amorphous InGaZnO4 quenched at 3 K/ps, O atom (bonded to 2 In, 1 Ga and 1 Zn; 2.78 Å from the defect) at interstitial H (charge -1; as a hydroxyl; nearest metals Ga at 2.4 Å, Ga at 2.4 Å, Zn at 2.5 Å, In at 3.1 Å and In at 3.2 Å) by HSE06 on r²SCAN geometries (remark: such values missed their lab check; a learned potential made the glass; metals trap two of the electrons, and in HSE06 such forms are almost never as stable as charge +1; includes a lasting rearrangement of the glass) -> ¹⁷O C_Q -2.13 MHz